Formula  Symmetry  System  Functional  Lowest optical phonon at the zone centre (negative if imaginary) [cm⁻¹]
Cu2Ge4Sb5As  Cm  -  GGA-PBEsol  40.44
Bi2S2Te  C2/m  uniaxial strain ε = +1.5% along [100]  rev-vdW-DF2  46.00